Ru(0001)-(2×2) with 0.25 ML of O in hcp sites, surface Ru atom (bonded to H and 9 Ru, and to As of the adsorbate; 1.1 Å below the adsorbate-free surface's top heavy atom) beside reacted AsH3 (split into As (on Ru) and 3 × H (on Ru)), coverage 0.99 per nm² by PBEsol ΔSCF on r²SCAN+rVV10 geometries (remark: its lab check passed, but had no case like this; other products may be lower) => BE(Ru 3d5/2) relative to the Fermi edge with single-line experimental calibration 279.62 eV, Ru 3d5/2 core-level shift with respect to the substrate line -0.37 eV